{"compound": "zirconium titanium tin selenide ZrTiSnSe₆", "system": "neutral selenium monovacancy (next to 2 Ti and 1 Zr) in a sheet, 27-atom cell", "method": "DFT-PBEsol", "work function [eV]": 5.17}
{"compound": "PbBrI", "space_group": "#160", "system": "nanosheet, 2 layers", "method": "rev-vdW-DF2", "mean NN distance [Å]": 3.123, "geometric thickness (center to center of the outermost atoms) [Å]": 10.30, "mean layer spacing [Å]": 6.718}
{"compound": "Ga₃P₂As", "space_group": "#44", "system": "(010) surface plane, 17.5 Å film", "method": "DFT (LDA)", "surface energy per unit area [J/m2]": 1.01}
{"compound": "ZrPtS2Se2", "space_group": "Pm", "system": "sheet, 1 layer", "method": "PBE0@PBE", "theoretical VBM–CBM gap [eV]": 1.84}
{"compound": "ordered Hf₀.₅Ti₀.₅Si", "space_group": "#26", "system": "(010) surface plane, 10.3 Å film", "method": "SevenNet-0 (machine-learned potential)", "surface energy per unit area [J/m2]": 2.12}
{"compound": "TiAu₃ intermetallic", "space_group": "#139", "method": "DFT-PBE", "near-Fermi-level density of states (DOS, window half-width ≈ 0.2 eV) [states/eV per atom]": 0.755, "average Fermi velocity [10⁵ m/s]": 3.513, "spin polarization P close to the Fermi level [%]": 8.24, "largest local magnetic moment (spin contribution) [Bohr magnetons]": 0.224}
{"compound": "Sn2TeSSe2", "space_group": "P2/m", "system": "sheet, 2 layers", "method": "PET-OMat-S+D3(BJ) (machine-learned potential)", "energy of cleavage [J/m2]": 0.38}
{"compound": "calcium tin hydride Ca₃SnH₂", "space_group": "#63", "system": "(110) surface plane, 20.7 Å film", "method": "DFT-PBEsol", "surface energy per unit area [J/m2]": 0.89}
{"compound": "γ-SnF2", "space_group": "P41212", "method": "PBE0@PBE", "theoretical VBM–CBM gap [eV]": 4.79}
{"compound": "rock-salt NaBr", "space_group": "Fm-3m", "system": "neutral Na vacancy, 32-atom cell, Na-rich", "method": "DFT (LDA)", "remark": "doubtful: it includes the strain energy of another functional's geometry", "formation energy E_f [eV]": 4.80}
{"compound": "WMoTe4", "space_group": "Pmn21", "system": "sheet, 2 layers", "method": "optB86b-vdW", "near-Fermi-level density of states (DOS, window half-width ≈ 0.2 eV) [states/eV per atom]": 0.237}
{"compound": "bridgmanite (magnesium metasilicate)", "space_group": "#62", "system": "(001) surface plane, 9.5 Å film", "method": "DFT (LDA)", "valence band maximum below the vacuum level [eV]": 6.99}
{"compound": "α-cristobalite silica", "system": "(100) surface plane, 10.0 Å film", "expt.": "SiO2 (amorphous): ionisation energy 9.4 eV", "method": "SCAN", "valence band maximum below the vacuum level [eV]": 7.81}
{"compound": "thallium(I) arsenate (Tl₃AsO₄)", "space_group": "#173", "system": "silicon on the arsenic site, 1 in 4", "method": "DFT-PBEsol", "remark": "doubtful", "total magnetic moment per cell [Bohr magnetons]": 0.328, "largest local magnetic moment (spin contribution) [Bohr magnetons]": 0.033}
{"compound": "natisite-type lithium titanium silicate", "system": "neutral lithium-on-titanium antisite defect, 36-atom cell", "method": "rSCAN", "total magnetic moment per cell [Bohr magnetons]": 3, "largest local magnetic moment (spin contribution) [Bohr magnetons]": 1.109}
{"compound": "zincblende gallium arsenide", "space_group": "#216", "system": "neutral gallium-on-arsenic antisite defect, 32-atom cell", "method": "DFT-PBEsol", "remark": "doubtful: the moment doesn't fit the electron count, so bands are partly filled on this k-mesh", "theoretical energy separation between the highest filled and lowest empty states [eV]": 0.000}
{"compound": "germanium telluride (GeTe)", "system": "slab cut parallel to the (112̄0) plane, about 8 Å thick, with Pb for the outermost Ge", "method": "DFT-PBE", "valence band maximum below the vacuum level [eV]": 4.18}
{"compound": "NaI", "space_group": "Fm-3m", "expt.": "band gap 5.96 eV (from Wannier series limit, n=1 and 2 lines, optical exciton series)", "method": "DFT-PBEsol", "theoretical VBM–CBM gap [eV]": 3.60}
{"compound": "In₂NP", "space_group": "#156", "system": "(112̄0) surface plane, 5.8 Å film", "method": "DFT-PBE", "theoretical VBM–CBM gap [eV]": 0.55}
{"compound": "monoclinic zirconia", "space_group": "#14", "system": "(010) surface plane, 10.4 Å film", "method": "DFT-PBE", "valence band maximum below the vacuum level [eV]": 3.48}
{"compound": "Sn₃SSe₂", "space_group": "#164", "system": "(101̄0) surface plane, 7.2 Å film", "method": "DFT-PBEsol", "mean NN distance [Å]": 2.714, "vertical distance between the film's topmost and bottommost nuclei [Å]": 6.582, "minimum distance between any two atoms [Å]": 2.644}
{"compound": "cesium indium telluride CsInTe₃", "space_group": "#14", "system": "(010) surface plane, 13.3 Å film", "method": "HSE06@PBE", "electron affinity (EA) [eV]": 2.80}
{"compound": "vanadium(III) oxychloride (VOCl)", "system": "neutral vanadium monovacancy in a sheet, 24-atom cell, from the pure elements", "method": "DFT (LDA)", "remark": "doubtful: it includes the strain energy of another functional's geometry", "formation energy E_f [eV]": 1.76}
{"compound": "indium (In)", "space_group": "#139", "system": "(001) surface plane, 13.9 Å film", "expt.": "In (I4/mmm): mean surface energy 0.674 J/m² (high temperature, near melting point)", "method": "DFT-PBE", "surface energy per unit area [J/m2]": 0.36}
{"compound": "spinel Y₂CdSe₄", "method": "DFT-PBEsol", "highest Gamma-point phonon wavenumber of the calculated cell [1/cm]": 234.9}
{"compound": "Ag4Zn2Si2S7O", "space_group": "P1", "method": "DFT-PBEsol", "average volume per atom [Å^3/atom]": 19.6}
{"compound": "ordered Sn₀.₂₅Si₀.₇₅", "space_group": "#51", "system": "(001) surface plane, 11.4 Å film, hydrogen-capped", "method": "DFT-PBE", "work function [eV]": 3.87}
{"compound": "ordered GeS₀.₂₅Te₀.₇₅", "space_group": "#6", "method": "DFT-r2SCAN", "lattice constant a [Å]": 7.063, "b [Å]": 4.083, "c [Å]": 7.738}
{"compound": "zinc-blende GaP", "space_group": "F-43m", "system": "(110) surface, 3.8 Å film", "expt.": "electron affinity 3.45 eV (single crystal, (110) face, cleaved surface, approximate preliminary value, photoemission)", "method": "DFT-PBEsol", "electron affinity (EA) [eV]": 3.81}
{"compound": "Ga2AlAsSb2", "space_group": "Imm2", "system": "(010) surface, 4.3 Å film", "method": "DFT-HSE06", "valence band maximum below the vacuum level [eV]": 5.36}
{"compound": "lanthanum ruthenium silicide LaRu₂Si₂", "space_group": "#139", "system": "(100) surface plane, 8.4 Å film", "expt.": "bulk LaRu2Si2 (ThCr2Si2 type, I4/mmm): band gap 0 eV (a metal, no gap)", "method": "BLYP", "theoretical VBM–CBM gap [eV]": 0.00}
{"compound": "Li₃AgCl₃Br", "space_group": "#107", "system": "(100) surface plane, 10.3 Å film", "method": "HSE06@PBE", "theoretical direct gap Eg,dir [eV]": 4.911}